First-principles data

At the DFT-r2SCAN level, CsKLi4AsP (Pmm2) (remark: doubtful) shows a harmonic average of the effective mass of holes over crystal directions of 0.509 m0. According to DFT-r2SCAN, rhombohedral Tl2O6BrCl (R3m) has a ρ_calc of 5.873 g/cc, a ⟨dNN⟩ of 1.857 Å, an a of 6.098 Å, an average distance between Cl and its 3 nearest neighbours of 1.498 Å and an average distance between Br and its 3 nearest neighbours of 1.666 Å.